Calculations on C12H10Br2FeN2O6 (P21/c) with r2SCAN+rVV10 yield a Θ_CW of 4.7 K.
Calculations on Mg2HfIn (P4/mmm) with DFT-r2SCAN yield a calculated fundamental gap including spin–orbit effects of 0.00 eV.
Calculations on SrBiUO2 (I4mm) with DFT-HSE06 yield a calculated band gap E_g of 0.00 eV.
Calculations on CsUTe2F (P21/m) with DFT-HSE06 yield a calculated band gap E_g of 1.80 eV.